Computed values

Li₄ScNbN₄ [P2/m] by PBEsol -> average nearest-neighbor distance around Li (CN = 7) 2.148 Å